Within mTASK, Ag3Al2GaSe6 (space group P31m) (remark: doubtful) is found to have an electron effective mass of 0.38 m0.